crystal; system; method; remark; result
Pca2_1 Hf0.5Zr0.5O2 (101) slab in vacuum (8 cation layers); polar axis: c, cation order: alternating Hf/Zr planes, in-plane lattice: relaxed, areas: as cut, adsorbates: none, face labels: by as-cut polarization; LDA on r2SCAN+rVV10 geometries; "not checked against measurements; the film left that phase as it relaxed, and what it became depends on the search"; "excess energy per surface area (mean of both faces, relative to the crystal) 1.310 J/m²; energy relative to the bulk monoclinic (P21/c) phase 419.6 meV per cation; vacuum level at the polarization's positive face minus that at its negative face 0.16 eV"
a free-standing (001) film of 6 cation layers cut from polar orthorhombic (Pca21) HfO2; polar axis c, 1×2 cell, with 1 × (F⁻ added on the positive face and O replaced by F on the negative face) per 52 Å² cell; r2SCAN on r2SCAN+rVV10 geometries; "not checked against measurements; includes the effect of the field from its faces' net charge"; "excess energy per surface area (mean of both faces, relative to the crystal and free HF and H2O at 0 K) 1.576 J/m²; energy relative to the bulk monoclinic (P21/c) phase and free HF and H2O at 0 K 491.2 meV per cation"
Pca2_1 ZrO2 (101) slab in vacuum (8 cation layers); bulk P along [001], HCl surface density of 3 per 37 Å² on each of the two faces; PBEsol on r2SCAN+rVV10 geometries; "not checked against measurements; includes the effect of the field from its faces' net charge; it may have no barrier to the lower form; only metastable"; "excess energy per surface area (mean of both faces, relative to the crystal and free HCl at 0 K) -0.020 J/m²; energy relative to the bulk monoclinic (P21/c) phase and free HCl at 0 K 46.5 meV per cation; energy change from the bare film (per HCl taken up, negative if favorable) -1.391 eV"
a free-standing (101) film of 2 cation layers cut from rutile (P42/mnm) GeO2; bare; r2SCAN on r2SCAN+rVV10 geometries; "not checked against measurements; the film left that phase as it relaxed, and what it became depends on the search"; "excess energy per surface area (mean of both faces, relative to the crystal) 1.197 J/m²; energy relative to the bulk rutile (P42/mnm) phase 865.4 meV per cation; magnitude of the difference between its faces' vacuum levels 0.00 eV"